DFT results

1. BeCH4I2 (space group Ama2), element: Be: BSE on r2SCAN depth of the Be K edge's first peak under the conduction band by the Bethe-Salpeter equation 2.6 eV, linear dichroism of the Be K edge 5.4 Mb